Calculations on HfPt6Ga (space group P4/mmm) with HSE06 yield a mean density of states in a window of roughly ±0.4 eV centred on E$_{F}$ of 0.389 states/eV per atom.
Calculations on a Ta$_{4}$SnC$_{2}$P(11$\bar{2}$0) slab (space group P$\bar{6}$m2, #187) (t$_{film}$ = 8.1 Å) with r²SCAN yield an avg. NN distance r$_{NN}$ of 2.275 Å, a slab thickness d between the centres of the outermost atoms of 7.031 Å and a min. internuclear distance of 2.071 Å.